Simulation summary

- Cu₂MgF₈ (space group P2₁/c): DFT-r2SCAN bulk modulus K 42 GPa
- Mg₂Pd₄Cu₂B (space group I4/mmm): DFT-r2SCAN bulk modulus K 143 GPa
- Ba2GeN2 (space group Cmce): DFT-r2SCAN bulk modulus K 51 GPa
- NdCrB4 (space group Pbam): DFT-r2SCAN bulk modulus K 192 GPa